Task: estimate the r²SCAN result for tetragonal AgAlSiTe4 (space group I-4).
Answer: crystal density 5.13 g/cm3, decomposition energy (negative if stable) 2 meV atom⁻¹ and cohesive energy (E_coh) 3.18 eV/atom